When Ta11TiSn2Pb2 (C2) is calculated with HSE06 (remark: doubtful: it includes the strain energy of another functional's geometry), the formation energy is 0.0 eV/atom.